First-principles data

At the HSE06 level, GaCuSTe (I2₁2₁2₁, orthorhombic) (constrained to the CuAlSTe lattice) shows a computed smallest direct gap of 1.356 eV.
At the mTASK level, TiCo2Ge (Fm-3m) shows a density of states N(E) averaged over approximately E_F ± 0.2 eV of 0.179 states/eV per atom, an average v_F of 4.810 10⁵ m/s, a spin polarization near the Fermi level of 99.50 % and a maximum local spin moment of 1.306 μ_B.